Calculated properties

Q: What does r2SCAN give for the tantalum carbide Ta$_{4}$C$_{3}$ in R3m, #160?
A: The calculated band gap is 0.0 eV.